Simulation summary

We ran AM05 on Cs3ReO4 (cesium rhenium oxide) [Imm2] (remark: doubtful: it includes the strain energy of another functional's geometry) and found that its formation energy is -1.58 eV atom⁻¹.

We ran SOGGA on MoVSeTe3 [P3m1] (remark: doubtful: it includes the strain energy of another functional's geometry) and found that its formation energy is -0.36 eV atom⁻¹.

When CrIrCoSn [F-43m] is calculated with SevenNet-0 (machine-learned potential), the formation energy is -0.05 eV atom⁻¹.

We ran r2SCAN on Zr3Sc3Rh4In6 [Amm2] and found that its formation energy is -0.74 eV atom⁻¹.

We ran PET-OMat-S (machine-learned potential) on Nb2Mo3Ru3 intermetallic [Cmmm] and found that its formation energy is 0.00 eV atom⁻¹.

When ordered PdSe0.5S1.5 [P21] is calculated with LDA (remark: doubtful: it includes the strain energy of another functional's geometry), the formation energy is -0.36 eV atom⁻¹.

When Nb4Cr2IrRh intermetallic [P4/mmm] is calculated with LDA (remark: doubtful: it includes the strain energy of another functional's geometry), the formation energy is -0.19 eV atom⁻¹.

When SrGeCl6 [R-3m] is calculated with PET-MAD-S 1.6 (machine-learned potential), the formation energy is -1.59 eV atom⁻¹.

When ordered Ta0.5Nb0.5N [Pmma] is calculated with WC (remark: doubtful: it includes the strain energy of another functional's geometry), the formation energy is -1.53 eV atom⁻¹.

We ran r2SCAN on YZr3N4 (yttrium zirconium nitride) [P63/mmc] and found that its formation energy is -1.94 eV atom⁻¹.

We ran PBEsol on Mg4Be3S6Se [R3m] and found that its formation energy is -1.12 eV atom⁻¹.

We ran PET-OMat-S (machine-learned potential) on Au2InSb (gold indium antimonide) [P-1] and found that its formation energy is -0.14 eV atom⁻¹.

We ran HSE06 on In6N2P3Sb [Pm] (remark: doubtful: it includes the strain energy of another functional's geometry) and found that its formation energy is -0.01 eV atom⁻¹.

When Ti2Ta3Hf3 intermetallic [Immm] is calculated with SevenNet-0 (machine-learned potential), the formation energy is 0.07 eV atom⁻¹.

When B2 TiPt [Pm-3m] is calculated with LDA, the formation energy is -0.82 eV atom⁻¹.

We ran r2SCAN+D3(BJ) on Ge3SSe3Te2 [P3m1] and found that its formation energy is -0.08 eV atom⁻¹.

When HfZr7B4N4 [Cm] is calculated with PET-OMat-S (machine-learned potential), the formation energy is -1.28 eV atom⁻¹.

We ran PBEsol on Mg2Gd3In intermetallic [Cmmm] and found that its formation energy is -0.26 eV atom⁻¹.

When Mn2Pt10AsP [I4/mmm] (spins ferromagnetic) is calculated with TPSS (remark: doubtful: it includes the strain energy of another functional's geometry), the formation energy is -0.34 eV atom⁻¹.

We ran BEEF-vdW on Co3Pt5 [P4/mmm] and found that its formation energy is -0.09 eV atom⁻¹.

When Al3B5Sb5As3 [P3m1] is calculated with HSE06 (remark: doubtful: it includes the strain energy of another functional's geometry), the formation energy is 0.21 eV atom⁻¹.

When BaNi3 intermetallic [R-3m] is calculated with MACE-MPA-0 (machine-learned potential), the formation energy is 0.00 eV atom⁻¹.

We ran SG4 on Mo3PtB4 (molybdenum platinum boride) [Pmmm] and found that its formation energy is -0.43 eV atom⁻¹.

We ran PBEsol on Ti2Co7 intermetallic [Fmmm] and found that its formation energy is -0.20 eV atom⁻¹.